We ran transition-state theory on rev-vdW-DF2//r2SCAN+rVV10 (no better than guessing on published processes) on the initial uptake of SiH2I2 after the inhibitor aniline (100 Pa; a layer with a one-molecule gap in each cell wherever it stays) on bare Cu(111) versus methylated amorphous SiO2 (a model of SiOCH), with 2.8 Si-CH3 and 1.4 OH per nm² (precursor at 10 Pa) (remark: this method missed its lab check on sticking probabilities; first steps on ideal surfaces, not a film's selectivity; one patch of a glass that a learned potential made; the slab may have a lower form; this approach missed its lab check on selectivity; uptake on SiOCH is rough) and found that its decadic logarithm of the uptake rate ratio r(Cu(111))/r(SiOCH) at 250 °C is 10.0, its decadic logarithm of the uptake rate ratio r(Cu(111))/r(SiOCH) at 400 °C is 9.0 and its decadic logarithm of the uptake rate ratio r(Cu(111))/r(SiOCH) at 550 °C is 8.4.